First-principles data

1. Sn₂Ge₂SSe₃ (No. 6), 4 + 4 superlattice: rev-vdW-DF2 mean Ge–neighbor distance (3 nearest neighbors) 2.593 angstrom, mean Sn–neighbor distance (3 nearest neighbors) 2.760 angstrom
2. Ge₂TeS₃ (No. 5): PBE mean Ge–neighbor distance (3 nearest neighbors) 2.264 angstrom